Calculated properties

We ran PBEsol on PbSi3C3Sn in #6 (-2% isotropic strain within the (001) plane) and found that its lowest zone-centre optic mode frequency (negative when imaginary) is 67.29 cm-1.
When Bi2OS2 in P4/nmm (+1% biaxial strain in the (001) plane) is calculated with PET-MAD-S 1.6+D3(BJ) (machine-learned potential), the lowest zone-centre optic mode frequency (negative when imaginary) is 20.46 cm-1.
When HfNb2Si2C5 in P3m1 is calculated with SevenNet-0 (machine-learned potential), the lowest zone-centre optic mode frequency (negative when imaginary) is 41.35 cm-1.
We ran PBEsol on CuAgBi in #186 and found that its lowest zone-centre optic mode frequency (negative when imaginary) is 41.85 cm-1.
When LiMoOsAl in #216 (ε_biax = +2.4% in the (001) plane, all other strains zero) is calculated with HSE06, the lowest zone-centre optic mode frequency (negative when imaginary) is 148.1 cm-1.
When K2HgSiS3Se in Cm is calculated with r²SCAN, the lowest zone-centre optic mode frequency (negative when imaginary) is 43.47 cm-1, the ⟨ε_∞⟩ is 4.839 and the static refractive index n(0) averaged over directions is 2.200.
We ran MACE-MPA-0 (machine-learned potential) on CaBi2HfO6 in R3 (-2.4% biaxial strain in the (0001) plane) and found that its lowest zone-centre optic mode frequency (negative when imaginary) is 74.95 cm-1.
When TiCuAl4 in P4/mmm is calculated with PBEsol, the lowest zone-centre optic mode frequency (negative when imaginary) is 152.9 cm-1, the ρ_ab (phonon-limited, 300 K) is 19.28 micro-ohm cm, the phonon contribution to the c-axis resistivity at 300 K is 24.96 micro-ohm cm, the electron-phonon interaction constant lambda is 0.405 and the average distance an electron travels between collisions at 300 K is 6.191 nm.